DFT results

At the r2SCAN+D3(BJ)-ATM level, the neutral point defect Vac_{Lu} in Lu₂ScAlO₆ [C2/m] (40 atoms per supercell) shows a M_tot per cell of 3 μ_B and a highest spin magnetic moment among all atomic sites of 0.751 μ_B. At the SOGGA11 level, the neutral point defect Vac_{Ti} in Ba₃HfTi₂O₉ [P3̄m1] (30 atoms per supercell) (remark: doubtful: the moment doesn't fit the electron count, so bands are partly filled on this k-mesh) shows a M_tot per cell of 1.86 μ_B and a highest spin magnetic moment among all atomic sites of 0.460 μ_B. At the PBEsol level, the neutral point defect Vac_{Zn} (site 3 of 3) in zinc(II) oxide (ZnO) [R3m] (24 atoms per supercell) (remark: doubtful: the moment doesn't fit the electron count, so bands are partly filled on this k-mesh) shows a M_tot per cell of 1.773 μ_B and a highest spin magnetic moment among all atomic sites of 0.310 μ_B. According to r2SCAN+rVV10, the point defect Bi_{Mo} in epsilon-molybdic oxide (1 out of 8) has a M_tot per cell of 1 μ_B and a highest spin magnetic moment among all atomic sites of 0.881 μ_B. According to r²SCAN, the neutral point defect Vac_{La} in LaZn₃N₃ [P6₃/mmc] (42 atoms per supercell) (remark: doubtful: the moment doesn't fit the electron count, so bands are partly filled on this k-mesh) has a M_tot per cell of 1.136 μ_B and a highest spin magnetic moment among all atomic sites of 0.132 μ_B. According to r²SCAN, Si substituting for Sb (6-fold site) in a sheet of Bi2Sb2S3Se3 (1 in 12) (remark: doubtful) has a M_tot per cell of 1 μ_B. According to revPBE0, the point defect Ge_{Ga} (next to 1 In and 3 Se) in In₄Ga₂TeSe₅ [P3m1] (1 out of 6) has a M_tot per cell of 1 μ_B and a highest spin magnetic moment among all atomic sites of 0.157 μ_B. At the HLE17 level, Sb substituting for Cu in Cu2O [Pn-3m] (1 in 16) (remark: doubtful) shows a M_tot per cell of 1.999 μ_B. According to r²SCAN, the point defect S_{N} (next to 1 Ge and 2 Si) in GeSiN₂O [Pmm2] (1 out of 16) has a M_tot per cell of 1 μ_B and a highest spin magnetic moment among all atomic sites of 0.151 μ_B. At the r2SCAN+rVV10 level, the point defect Co_{S} in gallium monosulfide (GaS) [R3̄m] (1 out of 14) shows a M_tot per cell of 1 μ_B and a highest spin magnetic moment among all atomic sites of 1.576 μ_B. At the LDA level, the point defect Na_{Sr} in strontium yttrate (SrY₂O₄) [Cmcm] (25% Na doping) (remark: doubtful: the moment doesn't fit the electron count, so bands are partly filled on this k-mesh) shows a M_tot per cell of 0.785 μ_B and a highest spin magnetic moment among all atomic sites of 0.075 μ_B. At the r²SCAN level, the point defect Ga_{In} (site 1 of 2) in Sc₄NiIn₃ [P4/mmm] (1 out of 12) (remark: doubtful) shows a M_tot per cell of 3.745 μ_B.